{"compound": "α-alumina", "system": "Cl atom occupying an O lattice site complexed with a Cl atom occupying an O lattice site, lowest-energy configuration for each charge state", "method": "DD-r2SCAN", "remark": "not checked against measurements", "algebraically smallest eigenvalue of Pij, the elastic dipole tensor, in the 0 charge state (positive if the crystal expands) [eV]": 40.9, "median of the three elastic dipole tensor eigenvalues for the defect with charge 0 (positive when the crystal tends to expand) [eV]": 59.9, "largest principal value of the elastic dipole tensor in charge state 0 (positive for lattice expansion) [eV]": 62.3}
{"compound": "a-In-Zn-O (cation ratio In:Zn = 1:5)", "system": "O atom (bonded to 4 Zn; 2.60 Å from the defect) at interstitial H (charge -1; as a hydroxyl; nearest metals Zn at 2.4 Å, Zn at 2.4 Å, Zn at 2.5 Å, Zn at 2.6 Å and Zn at 2.6 Å)", "method": "HSE06 on r2SCAN geometries", "remark": "such values missed their lab check; a learned potential made the glass; it may ionize in a larger cell; metals trap two of the electrons, and in HSE06 such forms are almost never as stable as charge +1; includes a lasting rearrangement of the glass", "¹⁷O quadrupolar coupling constant C_Q [MHz]": 2.62}
{"compound": "diamond cubic Si", "space_group": "Fd-3m", "system": "Se on Si's site next to interstitial Ni, charge +1, spin 1/2, about Cs symmetry, nucleus: Si with 4 Si at 2.35 to 2.36 Å, 5.8 Å from the atom with the most spin, mean of 2 alike", "method": "DD-PBE0 on HSE06 geometries", "remark": "probably depends on the cell's size; the isotropic part lacks core polarization", "A_iso(²⁹Si) [MHz]": -16.3, "anisotropic ²⁹Si hyperfine constant b (A∥ = a + 2b) [MHz]": -0.50}
{"compound": "a-In-Ga-O (cation ratio In:Ga = 1:2)", "system": "Ga atom (bonded to 5 O; 3.70 Å from the defect) at an O vacancy holding one H (charge -1; as H on metal; the missing O was bonded to 1 In and 3 Ga; nearest metals Ga at 1.4 Å, Ga at 2.0 Å, Ga at 2.3 Å, In at 3.1 Å and Ga at 3.3 Å)", "method": "r2SCAN", "remark": "such values missed their lab check; a learned potential made the glass; metals trap two of the electrons, and in HSE06 such forms are almost never as stable as charge +1", "⁷¹Ga QCC (C_Q) [MHz]": 16.1, "EFG tensor asymmetry": 0.28}